First-principles data

compound & system & functional & remark & ΔE$_B$(Nb 3d) relative to Nb_Hf (q = +1) [eV] & initial-state term of ΔE$_B$(Nb 3d) (reference: Nb on the Hf site, defect charge +1) [eV] & Nb 3d XPS shift due to final-state effects (referenced to niobium substituting for hafnium in the +1 charge state) [eV] \\
\hline
monoclinic HfO$_2$ & Mg atom occupying a Hf lattice site complexed with a Nb atom occupying a Hf lattice site, charge -1, atom: Nb with 7 O at 1.87 to 2.27 Å, part of the defect & r2SCAN ΔSCF & such values missed their lab check, which had only other elements & -0.60 & -0.65 & 0.05 \\